DFT results

SeS₂ (selenium disulfide) [P1, #1], (100) facet, S termination above S and S, from the bulk band edges / r²SCAN+rVV10 / ionization potential: 5.79 eV
MgSb₄Se₇ [P3̄m1, #164], (0001) facet, Se termination above Sb and Se, from the bulk band edges / HSE06 / ionization potential: 5.19 eV
NaNd₃GeS₇ [P6₃, #173], (112̄0) facet, a half layer of Na₂Ge₂S₂ termination above 2 S, from the bulk band edges / HSE06 (remark: 4f levels left out) / ionization potential: 5.78 eV
Sr₃Nb₂O₈ (strontium niobium oxide) [R3̄m, #166], (0001) facet, Sr termination above 3 O, from the bulk band edges / HSE06 / ionization potential: 5.19 eV
BaUSi2O8 [Cmcm], (010) surface, ending in O over Ba, from the bulk band edges / r2SCAN / ionization potential: 6.84 eV
Cd₄Al₆O₁₂Te [I4̄3m, #217], (100) facet, a half layer of Al termination above 2 Cd, from the bulk band edges / r2SCAN / ionization potential: 7.78 eV
Ag3(NO3)2(N3) [Cmc21], (010) surface, ending in N over NO4, from the bulk band edges / HSE06 / ionization potential: 6.69 eV
Sr2HfGeO6 [P4/mmm], (100) surface, ending in HfGeO4 over Sr2O2, from the bulk band edges / HSE06 / ionization potential: 7.06 eV
Ho₂O₃ (holmium oxide) [Ia3̄, #206], (110) facet, HoO₂ termination above O, 2 Ho, O, HoO₂ and Ho₄O₆, from the bulk band edges / HSE06 (remark: 4f levels left out) / ionization potential: 6.04 eV
Sr2MnGe2O7 [P-421m], (110) surface, ending in Sr over 2 O, from the bulk band edges / r²SCAN+U / ionization potential: 4.51 eV
ferroelectric potassium dihydrogen phosphate, (010) facet, H termination above O and O, from the bulk band edges / HSE06 / ionization potential: 7.77 eV
Ca₂Ge (dicalcium germanide) [Pnma, #62], (100) facet, Ca termination above Ca, from the bulk band edges / HSE06 / ionization potential: 2.46 eV
ZnInPS [R3m, #160], (112̄0) facet, ZnInPS termination above ZnInPS, from the bulk band edges / HSE06 / ionization potential: 5.67 eV
Pb₆O₄(BO₃)(NO₃) [Pmmn, #59], (010) facet, Pb termination above Pb and 2 O, from the bulk band edges / HSE06 / ionization potential: 5.23 eV
V₂O₅ (vanadium pentoxide) [C2/m, #12], (001) facet, O termination above V, from the bulk band edges / r2SCAN / ionization potential: 8.86 eV
Mn2SnS4 [Cmmm], (010) surface, ending in SnS2 over Mn2S2, from the bulk band edges / HSE06 / ionization potential: 6.09 eV